First-principles data

crystal & space group & method & X-ray linear dichroism (XLD) at the nitrogen K edge [Mb] & energy of the first N K-edge peak below the conduction band minimum (BSE) [eV] \\
\hline
NO2H3F4 & Cm & BSE on r²SCAN & 23.333 & 10.1 \\